DFT results

YRh2Pt (No. 12), V_Y^0 center (16-fold site), 36-atom supercell; r²SCAN; average outward breathing displacement of the defect's nearest neighbours -0.045 Å; max. displacement of host atoms 0.309 Å
InPd4Sb3 (100) surface (No. 44), 8.1 Å thick film; HSE; calculated VBM–CBM gap 0.00 eV
Nb2B3 (001) surface (No. 63), 6.2 Å thick film; GGA-PBEsol; density of electronic states g(E) within roughly 0.2 eV on either side of the Fermi level 0.378 states/eV per atom
In2Ga4Te3S3 (No. 8); r²SCAN+D3(BJ); directionally averaged hole effective mass (harmonic mean) 0.686 m₀
Ge4Sn2STe5 (No. 8); GGA-PBEsol (remark: doubtful: the gap is so narrow that the bands may be inverted); conduction-band effective mass 0.25 m₀
Ti3Au2In (No. 123), In_i^0 center, 24-atom supercell; GGA-PBEsol; density of electronic states g(E) within roughly 0.4 eV on either side of the Fermi level 1.051 states/eV per atom; DOS spin polarization near EF 1.28 %; largest single-site spin moment (m_max) 0.544 μB
FeRh2Al3 (No. 123), V_Fe^0 center, 24-atom cell, μi = μi(pure element); WC (remark: doubtful: it includes the strain energy of another functional's geometry); E_form 0.97 eV
SnFBr (No. 11), nanosheet, layer count 1; r²SCAN+rVV10; electron affinity χ 2.79 eV
ordered InTe0.25S0.75 (No. 6), V_In^0 center (site 1 of 4), 32-atom supercell; r²SCAN; average outward breathing displacement of the defect's nearest neighbours 0.092 Å; max. displacement of host atoms 0.675 Å
RuNi6Zn (P4/mmm), neutral Ru-on-Zn antisite, 32-atom cell; GGA-PBEsol; density of electronic states g(E) within roughly 0.4 eV on either side of the Fermi level 1.500 states/eV per atom; DOS spin polarization near EF -1.79 %; total magnetic moment per cell 2.772 μB; largest single-site spin moment (m_max) 0.260 μB
SrAg4Zn (P3m1), Y substituting for Sr, 1 in 9; r²SCAN; density of electronic states g(E) within roughly 0.4 eV on either side of the Fermi level 0.386 states/eV per atom
SnSi3C (010) surface (No. 44), 5.6 Å thick film; r²SCAN+SOC; vacuum work function 4.57 eV
Cu3AlTe4 (P-43m), Sn substituting for Al, 1 in 4; r²SCAN-L; density of electronic states g(E) within roughly 0.4 eV on either side of the Fermi level 0.513 states/eV per atom
SrCuTiH6 (F-43m), neutral Cu vacancy, 36-atom cell, from the pure elements; r²SCAN (remark: doubtful: it includes the strain energy of another functional's geometry); E_form 0.56 eV
Sc2In3GaN6 (No. 6), In_Sc^0 center (site 2 of 2), 24-atom cell, μi = μi(pure element); r²SCAN; E_form 4.43 eV
YbAl2Ge2 (0001) surface (No. 164), 6.7 Å thick film; r²SCAN+SOC; density of electronic states g(E) within roughly 0.2 eV on either side of the Fermi level 3.404 states/eV per atom
GeAs2Te4 (No. 166), In_As center, on 1 of 8 sublattice sites; MN15; calculated largest spacing between adjacent energy levels near the Fermi level 1.416 eV; calculated energy separation between the highest filled and lowest empty states 1.416 eV
Ba2Pd4AuSb3 (No. 115), V_Sb^0 center (5-fold site), 30-atom supercell; GGA-PBEsol; density of electronic states g(E) within roughly 0.4 eV on either side of the Fermi level 0.464 states/eV per atom
SrCdCr2O8 (No. 119); r²SCAN+rVV10; mean atomic volume 14.0 Å3/atom
LiOsCl6 (No. 12), Li_Os^0 center, 32-atom supercell; DFT-LDA; total magnetic moment per cell 0.948 μB; largest single-site spin moment (m_max) 1.447 μB
Zr2MnPt9 (No. 123); r²SCAN; unit cell dimension a 3.994 Å; lattice constant c 11.93 Å
As2Se3 (No. 164), nanosheet, layer count 1; MS1; conduction-band effective mass 0.11 m₀
Mo2Ru4CuAl (11-20) surface (No. 166), 4.3 Å thick film; r²SCAN; vacuum work function 4.86 eV
MnPt2Cu6 (C2/m); GGA-PBEsol (remark: not the ground state); closest atom–atom distance 2.508 Å
Bi2Te2Se (010) surface (No. 11), 8.7 Å thick film; TM (remark: doubtful: it includes the strain energy of another functional's geometry); surface formation energy 0.34 J m⁻²
Mg4Zr4ZnCd (No. 65); HSE; calculated VBM–CBM gap 0.00 eV
Pt3In (No. 12), Ge_In center, on 1 of 8 sublattice sites; r²SCAN+rVV10+SOC; density of electronic states g(E) within roughly 0.4 eV on either side of the Fermi level 0.549 states/eV per atom
Ir4As4TeSe3 (No. 146); HSE; calculated VBM–CBM gap 1.92 eV
FeZn2Al6 (P-62m); r²SCAN; calculated VBM–CBM gap 0.00 eV
KBiO2 (No. 15), Si_Bi center, on 1 of 8 sublattice sites; r²SCAN; substitution energy E_sub -2.88 eV
CsTi5Se8 (C2/m), As substituting for Se (site 3 of 4), 1 in 16; GGA-PBEsol; density of electronic states g(E) within roughly 0.4 eV on either side of the Fermi level 0.637 states/eV per atom
PtBiSb (P213), (001) surface, 6.6 Å film; GGA-PBEsol; electron affinity χ 4.38 eV